{"formula": "Ti diffusion along the fcc Cu Σ3[1-10](111) STGB", "xc": "r2SCAN meta-GGA", "remark": "this method missed its lab check", "migration energy of the Ti–vacancy pair on Cu sites along [1-10] [eV]": 0.74, "migration energy of the Ti–vacancy pair on Cu sites along [11-2] [eV]": 0.74}